Computed values

According to r²SCAN+D3(BJ), ordered Ba0.8Ca0.2Te (space group R-3m, #166) has a calculated band gap of 1.86 eV.
At the DSH level, ordered Cd0.25Zn0.75S0.25Se0.75 (space group P3m1, #156) shows a calculated band gap of 2.38 eV.
At the DD-r²SCANH level, the lithium tantalum oxide LiTa3O8 (space group Cm, #8) shows a calculated band gap of 5.35 eV.
At the HSE06 level, CaCo2SiGa (space group I4mm, #107) shows a calculated band gap of 0.00 eV.
According to r²SCAN+SOC, La2SbSe (space group C2/m, #12) has a calculated band gap of 0.00 eV.
According to r²SCAN, SrMgAg2In2 intermetallic (space group P-3m1, #164) (strained +4.5% in shear between [1-100] and [0001]) has a calculated band gap of 0.00 eV.
At the HSE06 level, the calcium gold germanide CaAu2Ge2 (space group I4/mmm, #139) (constrained to the CaPd2Ge2 lattice) shows a calculated band gap of 0.00 eV.
At the OFR2 level, the strontium aluminum niobium oxide Sr2AlNbO6 (space group P4/mmm, #123) (remark: doubtful: the cell's symmetry or starting geometry may have kept it from a lower structure) shows a calculated band gap of 0.66 eV.
At the LDA (VWN) level, AuF2 (space group Cmce) (-2% uniaxial strain along [001]) shows a calculated band gap of 0.00 eV.
According to PBEsol, Sr4Sb3AsH4 (space group Cm, #8) has a calculated band gap of 0.00 eV.
According to r²SCAN, ZnSbP (space group I212121, #24) (remark: doubtful: the gap is so narrow that the bands may be crossed or inverted) has a calculated band gap of 0.03 eV.
According to LDA (VWN)+SOC, ordered Mg0.5Zn0.5Sr (space group Fm-3m, #225) has a calculated band gap of 0.00 eV.
At the HSE06 level, the lanthanum gallium selenide LaGaSe2 (space group P21, #4) (under 4 GPa) shows a calculated band gap of 1.01 eV.
At the PBEsol level, ZrAu intermetallic (space group Cmcm, #63) (constrained to the ZrRh lattice) shows a calculated band gap of 0.00 eV.
At the HISS level, SrIrZnGa intermetallic (space group R3m, #160) shows a calculated band gap of 0.00 eV.
At the LDA level, Zr3SSe5 (space group P3m1) (on the lattice of Sn3SSe5) shows a calculated band gap of 0.34 eV.